| Compound | Space group | System | Theory | Remark | Principal ⁵³Cr hyperfine value (smallest in size) [MHz] | Principal ⁵³Cr hyperfine value (middle in size) [MHz] | Principal ⁵³Cr hyperfine value (largest in size) [MHz] | Core-polarization part of the isotropic ⁵³Cr hyperfine coupling [MHz] |
|---|---|---|---|---|---|---|---|---|
| BN | F-43m | Cr on B's site, charge 0, spin 3/2, about C2v symmetry, nucleus: Cr with 4 N at 1.81 to 1.82 Å, part of the defect and with the most spin | hybrid DFT (HSE06) | transition-metal guests' couplings missed their lab check; the orbital term is left out, and may be large | 7.07 | 14.7 | 26.7 | 47.0 |
| anatase (TiO2) | - | Cr_Ti center, charge 0, spin 1, about C2v symmetry, nucleus: Cr with 6 O at 1.77 to 2.06 Å, part of the defect and with the most spin | hybrid DFT (HSE06) | transition-metal guests' couplings missed their lab check; the orbital term is left out, and may be large | 3.55 | 43.0 | 43.4 | 57.6 |